Computed values

## AgF2, (010) film, about 11 Å thick, with I for the outermost F
r²SCAN results
density of states N(E) averaged over approximately EF ± 0.2 eV: 0.581 states/eV per atom

## CeCu2Si2, (100) film, about 8 Å thick, with La for the outermost Ce
GGA-PBEsol results
density of states N(E) averaged over approximately EF ± 0.2 eV: 0.892 states/eV per atom

## AuSn₃Sb (001) (space group P2₁/c), 17.8 Å slab
GGA-PBEsol results
remark: doubtful
density of states N(E) averaged over approximately EF ± 0.2 eV: 0.490 states/eV per atom

## Ti3SiO (space group Cmcm), (110) surface, 6.0 Å film
GGA-PBEsol results
density of states N(E) averaged over approximately EF ± 0.2 eV: 0.947 states/eV per atom